DFT results

Sn at the coincidence interface of Ir(111) with O-terminated α-quartz SiO2(0001), substituting for Ir 0.3 Å from the interface plane, one solute atom per 0.83 nm², matched at 13:4 surface cells, rotated by 13.9°, SiO2 strained by -0.4% and -0.4%; DFT-r2SCAN (remark: not checked against measurements; an idealized interface, with no sites tried inside the SiO2; the partner has distorted); dopant or impurity segregation energy, bulk Ir substitutional site as zero (negative if trapped): -1.54 eV